3C-silicon carbide [F-43m], Ir incorporated on the C sublattice (Ir_C), N_defect = 1e20 cm^-3, charge state +1, free-carrier scattering omitted
functional: PBEsol (partly with r2SCAN force constants) + T-matrix and Boltzmann transport
remark: the same calculation in r2SCAN missed its lab check on dopants that give free carriers; the defect's scattering is probably a little low; from a small supercell, whose images affect the defect strongly
lattice thermal conductivity at 200 K: 185 W/(m K)
lattice thermal conductivity at 400 K: 134 W/(m K)
lattice thermal conductivity at 600 K: 103 W/(m K)